compound; method; E_form [eV atom⁻¹]
Laves phase Mg2Ir3Si; PBEsol; -0.5